{"formula": "interstitial H at the Σ3 (112)[1-10] symmetric tilt grain boundary in diamond-cubic Si", "case": "most stable site, charge -1, one solute atom per 1.45 nm²", "xc": "r2SCAN", "remark": "no finite-size charge correction", "solute-to-nearest-Si distance for the H solute [Å]": 1.53, "atoms-in-molecules (AIM) charge of the H solute atom [e]": -0.69, "hydrogen solute atomic volume from Voronoi analysis [Å^3]": 22.0}